Simulation summary

| crystal | space group | case | functional | result |
|---|---|---|---|---|
| Mo3MnInSnC2 | P3m1 | 1 + 1 superlattice | PET-OMat-S (machine-learned potential) | E_f -0.02 eV atom⁻¹ |
| ordered Ba0.5Sr0.5AuSi | No. 187 | 2 + 2 superlattice | DFT (r2SCAN) | cell volume per atom 25.8 Å³ per atom |